crystal & symmetry & system & method & remark & result \\
\hline
fluorite-type CoSi2 & Fm-3m & Zn–vacancy pair moving on the Co sublattice, path: the lowest for long-range travel & PBEsol & not checked against measurements & activation energy for migration 2.88 eV; ΔVm (> 0 if the migration barrier rises under compression) 6.2 Å3; dE_m/dε for in-plane biaxial strain, (001) plane (ε > 0 in tension, min. over orientations) -119 meV/%; strain derivative of the migration barrier for biaxial strain in the (001) plane (tensile positive), maximum over orientations 9 meV/%; smallest signed change in migration barrier per unit tensile strain over all orientations, uniaxial stress along [100] -60 meV/%; maximum strain derivative of the migration barrier over orientations, uniaxial stress along [100] (tensile strain positive) 20 meV/% \\
gas-phase negative ion formation via e⁻ + AsHI → AsI⁻ + H & - & - & ωB97M-V//ωB97X-D3(BJ) & not checked against measurements & thermodynamic threshold energy at 0 K 1.22 eV \\
amorphous In-Zn-O with In:Zn = 1:3 & - & O atom (bonded to 1 In and 3 Zn; 3.80 Å from the defect) at interstitial H (charge -1; as H on metal; nearest metals Zn at 1.6 Å, Zn at 1.8 Å, In at 2.2 Å, Zn at 2.6 Å and Zn at 3.4 Å) & LAK on r²SCAN geometries & such values missed their lab check; a learned potential made the glass; usually not the lowest form at this charge; includes a lasting rearrangement of the glass & ¹⁷O quadrupole coupling constant (C_Q) 3.97 MHz \\
ZrSiO4 glass & - & reaction Zr-O + H2O → Zr-OH + H-O of one molecule with one Zr-O bond, scission of a representative 2.12 Å bond, with 7 O around the attacked zirconium and 3 Zr around the leaving oxygen, whose other bonds lie 109° and 132° from it & r²SCAN+rVV10 & this method missed its lab check on reaction energies; a learned potential made the glass; other bonds change too; the search is unsure in glasses with a metal; the attacked bond doesn't fully break; includes a lasting rearrangement of the glass & Gibbs free energy of reaction at 25 °C with each gas at 1 bar 0.65 eV; Gibbs free energy of reaction at 400 °C with each gas at 1 bar 1.28 eV; Gibbs free energy of reaction at 900 °C with each gas at 1 bar 2.07 eV \\
monoclinic HfO2, space group P21/c, with In on 6.25% and Ta on 6.25% of cation sites & - & fully relaxed, single Hf28In2Ta2O64 SQS & r²SCAN+rVV10 & - & O effective coordination number 3.4; average bond length lav of O 2.123 Å \\
bare GaAs(110) & - & reaction AsH3(g) → AsH2* + H* (dissociative adsorption; AsH2 goes to the Ga atom and H to the As atom) at two top atoms that surface each other across a trough (bare Ga and bare As), in-plane supercell area 1.35 nm² & transition-state theory on ωB97M-V//r²SCAN+rVV10 & r2SCAN+rVV10 missed its lab check on barriers & log10 of the number of barrier crossings per second per free site from the gas at 1 Torr, 400 °C 1.6; log10 of the number of barrier crossings per second per free site from the gas at 1 Torr, 550 °C 1.8; log10 of the number of barrier crossings per second per free site from the gas at 1 Torr, 700 °C 2.0; base-10 logarithm of the rate constant (s⁻¹) at 400 °C, with the adsorbed state as the initial state 7.3; base-10 logarithm of the rate constant (s⁻¹) at 550 °C, with the adsorbed state as the initial state 8.2; base-10 logarithm of the rate constant (s⁻¹) at 700 °C, with the adsorbed state as the initial state 8.9 \\
Ni(acac)2 adsorbed on Ni/Si-terminated NiSi(111) precovered with 1.3 acac per nm² & - & 1.54 nm² cell, acac: acetylacetonate & r²SCAN+rVV10//rev-vdW-DF2 & the same calculation in rev-vdW-DF2 missed its lab check on clean surfaces; it binds differently on the clean surface & ΔE_ads relative to the clean surface (positive = weaker adsorption) 0.91 eV \\
interstitial H in a non-crystalline In-Ga-Zn mixed oxide (In:Ga:Zn = 4:2:3 by moles of metal) & - & sample average, EF set to the CBM, μ = ½E(H2) & HSE06 (relaxed in HSE06) & a learned potential made the glass; the activation energy is too high, to judge by measurements & formation plus migration energy for long-range diffusion, from the lowest-energy site, charge state +1 0.21 eV \\
aqueous equilibrium [Cu(H2O)6]²⁺ + C2H4O7P2⁴⁻ ⇌ [Cu(C2H5O7P2)(OH)(H2O)2]²⁻ + 3 H2O & - & ligand, in any protonation state: 1-hydroxyethane-1,1-diphosphonate & ωB97M-V/SMD//B3LYP-D4 with 12 explicit outer waters & this method missed its lab check; the method's mean absolute error on like measurements is 1.8 log units & log K for binding at 25 °C 14.6; standard reaction Gibbs energy at 25 °C -83.5 kJ mol⁻¹ \\
rutile TiO2 & P42/mnm & interstitial Mn & DD-RSH-CAM & a lower state may be missing; less sure for a partly filled d or f shell; an unsure finite-size correction; this method missed its lab check & (+7/+4) level relative to the valence band maximum 0.55 eV; (+7/+4) level's depth below the conduction band minimum 3.53 eV \\
O dangling bond backed by one Hf near the amorphous HfO2/monolayer WS2 interface & - & 2.0 Å from interface 1 on the amorphous HfO2 side & TASK & one site in one model; shallow levels aren't counted & energetically favored charge state with EF at the top of the valence band of monolayer WS2 0.00 e; energetically most favourable defect charge with the Fermi level at the CB edge of a single WS2 layer -1 e \\
ZrO2 in the tetragonal P42/nmc structure with Ca replacing 6.25% of the cations, charge-balanced by vacancies on 3.12% of the O sites & - & fully relaxed, single Zr30Ca2O62 SQS & r²SCAN+rVV10 & - & ρ 5.857 g/cm^3 \\